Computed values

amorphous 1:4:1 indium-gallium-zinc oxide, O atom (of a hydroxyl; neighbours Ga at 1.87 Å (which has 4 O), In at 2.24 Å (6 O), Zn at 2.49 Å (4 O); H at 0.973 Å; 0.97 Å from the defect) at interstitial H (charge +1; as a hydroxyl; nearest metals Ga at 2.3 Å, Ga at 2.6 Å, In at 2.7 Å, Zn at 3.0 Å and Ga at 3.2 Å)
functional: r2SCAN ΔSCF
remark: a learned potential made the glass; without the cell's charged background, about 0.2 eV higher per unit of positive charge
core-level O 1s binding-energy shift (relative to its element's mean in the defect-free film): 2.15 eV

amorphous 1:2:1 indium-gallium-zinc oxide, O atom (of those within 4 Å) whose 1s level changes most at interstitial H (charge -1)
functional: LAK ΔSCF on r2SCAN geometries
remark: not checked against measurements; a learned potential made the glass; without the cell's charged background, about 0.2 eV higher per unit of positive charge; most sites include a lasting rearrangement of the glass; most sites probably have a lower form
core-level O 1s binding-energy shift (relative to its element's mean in the defect-free film, mean over the 3 sites where it's bonded to 1 In, 1 Ga and 1 Zn): -0.32 eV

HfZrO$_{4}$ (hafnium zirconate) (Pc, no. 7), ($\mathrm{Sr_{Hf}}$ + $\mathrm{La_{Zr}}$) complex, polar orthorhombic phase, Hf and Zr in alternate (001) planes, charge -1, atom: O with 1 O at 1.49 Å, 1 Hf at 2.10 Å, 1 Sr at 2.40 Å, 1 La at 2.53 Å and 1 Zr at 2.56 Å, 2.4 Å from the defect
functional: HSE06 ΔSCF on r2SCAN geometries
remark: such values missed their lab check
core-level O 1s binding-energy shift (relative to the same site in the perfect crystal): 2.78 eV
core-level O 1s binding-energy shift (relative to the mean over O's sites in the perfect crystal): 2.54 eV

amorphous indium gallium oxide with an atomic In:Ga ratio of 2:1, O atom (neighbours Ga at 1.80 Å (which has 4 O), Ga at 1.82 Å (4 O), In at 2.20 Å (6 O); 2.54 Å from the defect) at an O vacancy (charge +2; the missing O was bonded to 1 In and 2 Ga; nearest metals Ga at 2.6 Å, In at 2.7 Å, In at 2.9 Å, Ga at 2.9 Å and Ga at 3.5 Å)
functional: LAK ΔSCF on r2SCAN geometries
remark: not checked against measurements; a learned potential made the glass; includes a lasting rearrangement of the glass; without the cell's charged background, about 0.2 eV higher per unit of positive charge
core-level O 1s binding-energy shift (relative to its element's mean in the defect-free film): 0.64 eV

A-lanthanum sesquioxide, ($\mathrm{Si_{La}}$ + $\mathrm{Si_{La}}$) complex, charge 0, atom: O with 1 Si at 1.64 Å and 3 La at 2.51 to 3.27 Å, 1.6 Å from the defect
functional: r2SCAN ΔSCF
remark: such values missed their lab check
core-level O 1s binding-energy shift (relative to the same site in the perfect crystal): 0.80 eV
core-level O 1s binding-energy shift (relative to the mean over O's sites in the perfect crystal): 0.93 eV
initial-state part of the O 1s shift (relative to the same site in the perfect crystal): 0.14 eV
final-state (screening) part of the O 1s shift (relative to the same site in the perfect crystal): 0.66 eV

m-phase HfO$_{2}$(001) film between TiN(111) contacts, O atom (bonded to 3 Hf at 2.05 to 2.11 Å; 2.5 Å from the defect's centre; 3.3 Å into the monoclinic HfO2(001) from the electrode's outer plane) at interstitial O (0.9 Å outside the electrode's outer plane) in a stack
functional: LAK ΔSCF on r2SCAN geometries
remark: atoms' shifts narrowly missed their lab check; one small model of the interface
core-level O 1s binding-energy shift (relative to the same atom without the defect): -0.03 eV

amorphous In-Ga oxide (In:Ga = 3:1), O atom (of a hydroxyl; neighbours Ga at 1.99 Å (which has 6 O), In at 2.13 Å (4 O); H at 0.987 Å; 0.99 Å from the defect) at interstitial H (charge -1; as a hydroxyl; nearest metals Ga at 2.7 Å, Ga at 2.7 Å, In at 2.8 Å, In at 2.8 Å and Ga at 3.2 Å)
functional: LAK ΔSCF on r2SCAN geometries
remark: a learned potential made the glass; metals trap two of the electrons, and in HSE06 such forms are almost never as stable as charge +1; includes a lasting rearrangement of the glass; without the cell's charged background, about 0.2 eV higher per unit of positive charge
core-level O 1s binding-energy shift (relative to its element's mean in the defect-free film): 0.40 eV

a-SiO$_{2}$-coated a-InGaZnO$_{4}$, O atom (bonded to 1 H at 1.02 Å, 1 Si at 1.67 Å and 1 In at 2.20 Å; bonded to the added H; 1.7 Å into the amorphous SiO2 from the interface) at an O vacancy with added H (charge +1; 1.3 Å into the amorphous SiO2 from the interface) in a stack
functional: PBEsol ΔSCF on HSE06 geometries
remark: atoms' shifts narrowly missed their lab check; one small model of the interface; includes a wider rearrangement of the stack; atoms move off their sites; the passivant doesn't stay bonded at the defect; a lower structure may be missing
core-level O 1s binding-energy shift (relative to the same atom without the defect): 1.30 eV
initial-state part of the O 1s shift (relative to the same atom without the defect): 0.79 eV
final-state (screening) part of the O 1s shift (relative to the same atom without the defect): 0.51 eV

rhombohedral LaAlO3 (R-3c), Hf on Al's site, charge +1, atom: O with 1 Al at 1.85 Å, 1 Hf at 2.02 Å and 4 La at 2.53 to 3.01 Å, 2.0 Å from the defect
functional: HSE06 ΔSCF on r2SCAN geometries
remark: such values missed their lab check
core-level O 1s binding-energy shift (relative to the perfect crystal): 0.46 eV

(101)-oriented α-cristobalite SiO$_{2}$ with a single-silanol surface concentration of 4.9 × 10¹⁴ cm⁻², O atom (in H2IO3Si; bonded to H and O; accepting an H bond from O, donating an H bond to O) of the adsorbed product of the step O-SiH2I* + O3 → O-SiHI(OOOH)* (earlier: SiH2I2 binds at O-H and loses I as HI), coverage 0.61 per nm²
functional: r2SCAN ΔSCF on r2SCAN+rVV10 geometries
remark: not checked against measurements; the product may have lower forms
core-level O 1s binding-energy shift (relative to O bonded to O in gaseous O3): -1.98 eV
initial-state part of the O 1s shift (relative to O bonded to O in gaseous O3): -0.69 eV
final-state (screening) part of the O 1s shift (relative to O bonded to O in gaseous O3): -1.29 eV

bixbyite diindium trioxide (Ia-3, no. 206), ($\mathrm{v_{In}}$ + $\mathrm{Mo_{In}}$) complex, charge 0, on the In site with 6 O at 2.18 Å and the In site with 6 O at 2.13 to 2.23 Å, atom: O with 1 Mo at 1.78 Å and 1 In at 2.29 Å, 1.8 Å from the defect
functional: PBEsol ΔSCF on r2SCAN geometries
remark: such values missed their lab check
core-level O 1s binding-energy shift (relative to the perfect crystal): 0.82 eV

a-ZrO$_{2}$-coated a-SiO$_{2}$, O atom (bonded to 2 Si at 1.65 to 1.66 Å and 1 Zr at 2.37 Å; 3.6 Å from the defect's centre; 0.7 Å into the amorphous SiO2 from the interface) at interstitial H (charge +1; 0.9 Å into the amorphous ZrO2 from the interface) in a stack
functional: HSE06 ΔSCF
remark: atoms' shifts narrowly missed their lab check; one small model of the interface; includes a wider rearrangement of the stack
core-level O 1s binding-energy shift (relative to the same atom without the defect): 0.07 eV